Calculated properties

## Sn2SiGeO8 in Pmmn
PBEsol results
formation enthalpy: -1.95 eV atom⁻¹

## wurtzite MgO in P63mc
HSE03 results
calculated electronic band gap: 4.83 eV
lab value: MgO (rock-salt, Fm-3m): band gap 7.8 eV (approximate)